Simulation summary

We ran rev-vdW-DF2 on As2AlB3N6 (P3m1, trigonal) (at 4 GPa) and found that its density of electronic states g(E) within roughly 0.4 eV on either side of the Fermi level is 0.198 states/eV per atom.